Calculated properties

| Crystal | Symmetry | Method | Result |
|---|---|---|---|
| Cu2As4S3Cl2 | P2_1/m, no. 11 | r²SCAN+rVV10 | field gradient Vzz (Cu) 2.98 ×10²¹ V/m²; field gradient's asymmetry (Cu) 0.41; quadrupole coupling size (Cu) 15.9 MHz; highest NQR line (Cu) 8.15 MHz |
| Ni2WC8N8 | I4/mcm, no. 140 | r²SCAN | field gradient Vzz (Ni) -19.4 ×10²¹ V/m²; field gradient's asymmetry (Ni) 0.00; quadrupole coupling size (Ni) 75.9 MHz; highest NQR line (Ni) 38.0 MHz; field gradient Vzz (W) -20.7 ×10²¹ V/m²; field gradient's asymmetry (W) 0.00 |